DFT results

- a 3-atom In cluster on β-Si3N4(10-10) with 4.5 NH2 and 4.5 NH per nm², unreacted with the surface: DFT-PBEsol (remark: the same calculation in r2SCAN+rVV10 missed its lab check; may include a change of the surface itself; the flat form isn't level) heaped or upright minus flat-lying energy difference 0.14 eV
- W_5 on clean C54 TiSi2(001), unreacted with the surface: r2SCAN+rVV10 (remark: this method missed its lab check; rests on an intact structure that is metastable against reacting with the surface; the thin slab distorts; the surface is metastable, as it has a lower form) heaped or upright minus flat-lying energy difference -0.35 eV